When gaseous Fe(C4H6)(CO)3 (name: (butadiene)tricarbonyliron) is calculated with r²SCAN-D4//ωB97X-D3(BJ) (remark: not checked against measurements; the double hybrid and the other functionals disagree), the AEA (anion rearranges) is 1.05 eV and the vertical detachment energy of the rearranged anion is 2.80 eV.
When the reaction Hf(NMe2)4 → HfC8H24N4(H2)* (in which the surface's O-H bond parts, with what it took from the surface in brackets; Hf(NMe2)4 = tetrakis(dimethylamido)hafnium) on a-Ta2O5 with an OH site density of 4.7 sites/nm² (1.27 nm² of surface per supercell) is calculated with rev-vdW-DF2//r²SCAN+rVV10 (remark: not checked against measurements; one patch of a glass that a learned potential made; the slab has a lower form), the reaction energy from the separated reactants to the adsorbed products is -2.77 eV.
When LaRuGe (P4/nmm) (r2SCAN structure) is calculated with r²SCAN + SOC, the Sharvin conductance per unit area through the (001) plane is 0.486 ×10¹⁵ S/m², the Sharvin conductance per unit area through the (100) plane is 0.404 ×10¹⁵ S/m², the Sharvin conductance per unit area through the (110) plane is 0.417 ×10¹⁵ S/m², the Sharvin conductance per unit area through the (101) plane is 0.459 ×10¹⁵ S/m² and the Sharvin conductance per unit area through the (111) plane is 0.442 ×10¹⁵ S/m².
When the surface reaction AlH(CH3)2(a) → AlH(CH3)(a) + CH3(a) on Al-terminated RuAl(100) with Ru preadsorbed at 22.3 atoms nm⁻² (slab area 1.07 × 10⁻¹⁴ cm² per cell) is calculated with harmonic transition-state theory on optB88-vdW//rev-vdW-DF2 (remark: the same calculation in rev-vdW-DF2 missed its lab check on clean surfaces' barriers; a bond is so stretched that an adsorbate may be little more than its pieces; the program warned about an electronic state; an adsorbed state may be short-lived; it may split as it lands; the barrier may be far too high, as the path may not begin at the reactant's lowest pose; the layer is metastable; may be too fast, as any rise to the separated fragments isn't counted; further bonds break past the saddle), the log10 k_fwd (s⁻¹) at 200 °C is 9.9, the log10 k_fwd (s⁻¹) at 300 °C is 10.4 and the log10 k_fwd (s⁻¹) at 400 °C is 10.8.
We ran HSE06 hybrid DFT on wurtzite AlN co-doped with Be (25% of cation sites) and Ti (25% of cation sites) (zero stress, one Al24Be12Ti12N48 special quasirandom structure (SQS), single-domain) (remark: the same calculation in r2SCAN+rVV10 missed its lab check; linear only in small strains) and found that its d33 is 20.5 pm/V, its d31 is -5.8 pm/V, its d15 is 0.5 pm/V and its substrate-clamped piezoelectric response d33,f along c is 13.17 pm/V.
We ran r²SCAN+rVV10 on the TaF5/C54-TiSi2(001) adsorption system with a bare substrate (associative (non-dissociative) adsorption at 0.64 nm⁻²) (remark: the thin slab distorts; the surface is metastable, as it has a lower form; at best metastable, as a reacted form is lower in r2SCAN+rVV10) and found that its surface preparation energy (distortion to the adsorption geometry) is 0.42 eV, its E_def(adsorbate) is 2.69 eV, its adsorbate-surface interaction energy E_int at the adsorbed geometry is -5.73 eV, its non-local van der Waals contribution to the adsorption energy is -0.39 eV, its change in vibrational zero-point energy (ZPE) due to adsorption is -0.01 eV and its largest harmonic wavenumber of the adsorbed species is 616 cm^-1.
We ran CCSD(T)//ωB97X-D3(BJ) on the gas-phase dissociative electron attachment e⁻ + Nb(NtBu)H → Nb(NtBu) + H⁻ (remark: not checked against measurements; some of this molecule's thresholds have a large triples correction) and found that its 0 K thermochemical limit for the reaction is 2.13 eV.
We ran DFT (PBEsol) on Ti_Mg in B1 magnesium oxide (in the q = +2 charge state) and found that its onsite force constant Φ_ii of the titanium atom along any direction is 21.7 eV/Å².
We ran harmonic transition-state theory on rev-vdW-DF2 on the reaction cyclo[CCH2CH2CHCHCHCH2CH]* → cyclo[CCCH2CH2CHCHCHCH2]* + H* on Rh(211) (remark: this method missed its lab check on barriers) and found that its log10 k_fwd (s⁻¹) at 200 °C is 10.1, its log10 k_fwd (s⁻¹) at 300 °C is 10.6, its log10 k_fwd (s⁻¹) at 400 °C is 11.0 and its base-10 logarithm of the per-site reverse rate constant in s⁻¹ at 300 °C and unit coverages is 4.4.
We ran DFT (PBEsol) on Be-doped, O-deficient tetragonal Hf0.5Zr0.5O2 (P42/nmc) with Be on 3.12% of cation sites and compensating vacancies on 1.56% of O sites (epitaxial constraint: polar phase (001), biaxial strain -2%, orientation of lowest energy for this phase, 1 SQS, Zr16Hf15BeO63) (remark: not checked against measurements) and found that its calculated bandgap energy (counting any defect levels) is 4.08 eV.
When (Al, V):ZrO2, antipolar orthorhombic Pbca, Al/(all cations) = 9.38%, V/(all cations) = 9.38% (fully relaxed Zr26Al3V3O64 supercell, one special quasi-random structure) is calculated with r²SCAN+rVV10, the mean Al charge state from Bader partitioning, positive for electron loss is 2.59 e, the mean Zr charge state from Bader partitioning, positive for electron loss is 2.69 e, the mean V charge state from Bader partitioning, positive for electron loss is 2.32 e and the mean O charge state from Bader partitioning, positive for electron loss is -1.32 e.
When an O atom (bonded to 2 In and 1 Zn; 3.95 Å from the defect) at an O vacancy holding two H (charge +2; as one H on metal and a hydroxyl; the missing O was bonded to 2 Ga and 1 Zn; nearest metals Ga at 1.7 Å, Ga at 1.9 Å, In at 4.0 Å, Ga at 4.0 Å and Zn at 4.2 Å) in amorphous InGaZnO4 of low density (5.24 g/cm³) is calculated with r2SCAN meta-GGA (remark: such values missed their lab check; a learned potential made the glass), the oxygen-17 quadrupolar coupling C_Q is 5.37 MHz and the quadrupole asymmetry parameter η is 0.83.
When the reaction O-H* + WF6 → O-WF5* + HF at a full inhibitor layer of (dimethylamino)trimethylsilane (bound by SiMe3(NMe2) + H* → SiC3H9* + C2H7N; 2.8 per nm²) on a-SiO2 with an OH site density of 4.1 sites/nm² (1.45 nm² supercell, gas pressure 10 Pa) is calculated with transition-state theory on HSE06-D3(BJ)//r²SCAN+rVV10 (remark: not checked against measurements; one patch of a glass that a learned potential made; the slab has a lower form; with estimated vibrations), the log10 of the net rate per site in s⁻¹ at 250 °C, ignoring competing reactions is -17.8, the log10 of the net rate per site in s⁻¹ at 400 °C, ignoring competing reactions is -14.1 and the log10 of the net rate per site in s⁻¹ at 550 °C, ignoring competing reactions is -11.7.
When the reaction HfCl4 → HfCl3* + Cl* (dissociative adsorption) on bare InP(110) (1.47 nm² cell) is calculated with transition-state theory on HSE06-D3(BJ)//r²SCAN+rVV10 (remark: r2SCAN+rVV10 missed its lab check on barriers), the lg(k/s⁻¹), adsorbed state → TS, at 100 °C is 6.5, the lg(k/s⁻¹), adsorbed state → TS, at 200 °C is 7.8, the lg(k/s⁻¹), adsorbed state → TS, at 300 °C is 8.7 and the lg(k/s⁻¹), adsorbed state → TS, at 400 °C is 9.3.
When the reaction Si-O + NH3 → Si-NH2 + H-O of one molecule with one Si-O bond in amorphous SiOCN with 11% H (modelled as Si40O40N18C10H14) (at one 1.64 Å bond picked as typical, with the attacked Si bonded to 4 O, and the leaving O to 2 Si at an angle of 114° to the bond, in the product) is calculated with r²SCAN+rVV10 (remark: the glass is a bond-switching model), the Si–O distance (attacked atom to leaving atom) is 3.24 Å, the distance from the molecule-derived N to the attacked Si site is 1.73 Å, the r(N_mol···H_transferred) is 1.52 Å and the distance of the transferred hydrogen atom from the leaving oxygen atom is 1.01 Å.
When gaseous CuI2⁺ (triplet, cation of: copper diiodide) is calculated with ωB97X-D3(BJ) (remark: a ground state's spin is unsure), the Cu–I distance (center to ligand) is 2.439 Å and the θ_I-Cu-I is 180 °.
We ran scalar-relativistic r²SCAN on a single gas-phase pair of neutral N and Cl atoms (lowest-energy state found, zero impact parameter, as a function of c.m. collision energy) (remark: not checked against measurements) and found that its classical turning point at 1 eV is 1.236 Å, its classical turning point at 3 eV is 1.185 Å, its classical turning point at 10 eV is 1.075 Å, its classical turning point at 30 eV is 0.930 Å, its classical turning point at 100 eV is 0.736 Å and its classical turning point at 300 eV is 0.519 Å.
We ran harmonic transition-state theory on rev-vdW-DF2 on the reaction CuCl* + H* → Cu* + HCl* on Al-terminated θ-CuAl2(001) (remark: this method missed its lab check on barriers; the surface itself rearranges) and found that its base-10 logarithm of the per-site reverse rate constant in s⁻¹ at 300 °C and unit coverages is 11.9.
We ran optB88-vdW//r²SCAN+rVV10 on the reaction O-H* + Ru(dmbd)(CO)3 → O-Ru(CO)3(dmbd·H)* (Ru(dmbd)(CO)3 = tricarbonyl(2,3-dimethylbutadiene)ruthenium) on amorphous MoO3 surface bearing 4.1 OH groups per square nanometer, a model of the native oxide on Mo metal (1.46 nm² of surface per supercell) (remark: not checked against measurements; a structure isn't fully relaxed; one patch of a glass that a learned potential made) and found that its reaction energy before product desorption, relative to the separated reactants, with the surface annealed is -1.29 eV.
We ran r2SCAN meta-GGA on F-43m InAs containing 6.6×10²⁰ cm⁻³ of Te_As defects (3.7% of As sites) (ordered neutral dopants, lattice constants fixed at pristine r2SCAN+rVV10 values) (remark: not checked against measurements) and found that its shift of the Fermi level relative to the conduction band edge due to spin-orbit coupling (rigid-band undoped host, same electron count) is -0.002 eV.
When AlMe2Cl adsorbed on β-Si3N4(0001) with 6.0 Cl and 6.0 NH per nm² (coverage 0.67 per nm², intact) is calculated with ωB97M-V//r²SCAN+rVV10 (remark: not checked against measurements; counts from the monomer, though the vapour can be largely dimers; at best metastable, as a reacted form is lower in r2SCAN+rVV10), the E_ads (negative for stable adsorption) is -0.47 eV.
We ran r²SCAN-D4//PBE0-D3(BJ) on the gas-phase reaction Rh(EtCp)(CO)2 → Rh(EtCp)(CO) + CO (remark: not checked against measurements; the program warned about an electronic state; a ground state's spin is unsure) and found that its reaction enthalpy at 298 K is 248.8 kJ/mol.
When the elementary step CH2C(O)O* + * → CH2* + CO2* on Mo(111) is calculated with rev-vdW-DF2 (remark: this method missed its lab check), the reaction barrier measured from the adsorbed reactant is 1.22 eV.
When Ni migration by the interstitial mechanism in HfO2 (Pca21) (path: the lowest for long-range travel along one line, charge +2) is calculated with DFT (PBEsol) (remark: the supercell may bias an open shell's anisotropy; not checked against measurements), the strain derivative of the migration barrier for biaxial strain in the (001) plane (tensile positive) is -63 meV/% and the strain derivative of the migration barrier for uniaxial stress along [100] (tensile strain positive) is -54 meV/%.
We ran RPBE//rev-vdW-DF2 on the reaction SiHF3(a) → SiHF2(a) + F(a) on δ-Ni2Si(100), Ni termination, b < a < c axis convention (remark: not checked against measurements) and found that its ΔE_rxn (species adsorbed separately) is 0.17 eV.
We ran HSE06 hybrid DFT on Mn on Hf's site in HfSiO4 (I41/amd) (in its lowest form at each charge) (remark: the supercell may bias an open shell's anisotropy; not checked against measurements) and found that its thermodynamic transition level ε(-1/-2) relative to the valence band maximum at a hydrostatic volumetric strain of -1.5% is 3.134 eV, its thermodynamic transition level ε(-1/-2) relative to the valence band maximum at a hydrostatic volumetric strain of +1.5% is 2.716 eV, its (-1/-2) charge transition level above the VBM at -2% biaxial strain in the (001) plane is 3.439 eV, its (-1/-2) charge transition level above the VBM at +2% biaxial strain in the (001) plane is 2.437 eV, its (-1/-2) charge transition level above the VBM at -1% strain under uniaxial stress along [100], most favorable defect orientation is 3.061 eV and its (-1/-2) charge transition level above the VBM at +1% strain under uniaxial stress along [100], most favorable defect orientation is 2.829 eV.
When an isolated pair of neutral Ti and Re atoms (lowest electronic state found, classical scattering by the repulsive part of the potential, by centre-of-mass energy) is calculated with scalar-relativistic ωB97M-V (remark: not checked against measurements), the transport cross section at 100 eV is 3.89 Å², the transport cross section at 300 eV is 2.58 Å², the transport cross section at 1000 eV is 1.50 Å² and the transport cross section at 3000 eV is 0.805 Å².
When an O atom (bonded to 1 In, 1 Ga and 1 Zn; 3.07 Å from the defect) at an O vacancy holding one H (charge +1; as H on metal; the missing O was bonded to 3 In and 1 Ga; nearest metals In at 1.9 Å, In at 2.2 Å, In at 2.6 Å, Ga at 2.7 Å and In at 3.8 Å) in amorphous multicomponent oxide with In, Ga and Zn cations in a mole ratio of 3:2:1 is calculated with r2SCAN meta-GGA (remark: not checked against measurements; a learned potential made the glass; without the cell's charged background, about 0.2 eV higher per unit of positive charge; with the core hole its sign may differ), the initial-state ΔBE(O 1s) vs. the O mean in the defect-free film is -0.08 eV and the ΔE_B(O 1s, initial state) with respect to the same site in the defect-free cell is -0.14 eV.
When the surface reaction Ta(CH3)3Cl* + AlH(CH3)2Cl* ⟶ Ta(CH3)4Cl* + AlH(CH3)Cl* on the Al-terminated Al3Ta(110) slab is calculated with optB88-vdW//rev-vdW-DF2 (remark: the same calculation in rev-vdW-DF2 missed its lab check; close to its periodic image, so may depend on the cell's size), the E_a relative to separately adsorbed reactants is 1.98 eV.
We ran RPBE//rev-vdW-DF2 on cyclo-CH2CH2CH2CHCHCH adsorbed on Ir(111) (remark: the same calculation in rev-vdW-DF2 missed its lab check) and found that its reaction energy of formation from gaseous CH4 and gaseous H2 is 6.18 eV.
When a C atom (in C2H6Al; bonded to 3 H and Al) of reacted AlMe3 (split into C2H6Al (on O and Ru) and CH3 (on Ru)) on (2×2)-O_hcp/Ru(0001) at θ_O = 0.25 (adsorbate coverage of 0.99 per nm²) is calculated with r²SCAN ΔSCF on r²SCAN+rVV10 geometries (remark: its lab check passed, but had no case like this; other products may be lower), the E_B(C 1s) (E_F = 0, calibrated to one experimental line) is 283.45 eV.
We ran PBE0-D3(BJ)//ωB97X-D3(BJ) on the gas-phase dissociative ionization e⁻ + Ta(iPr)F4 → Ta(iPr)F3⁺ (rearranged) + F + 2 e⁻ (remark: not checked against measurements) and found that its 0 K thermochemical limit for the reaction is 12.57 eV.